DFT results

Crystal & Space group & Method & Formation energy [eV/atom] \\
\hline
Ni8InSn2 & Immm & DFT-PBEsol & -0.12 \\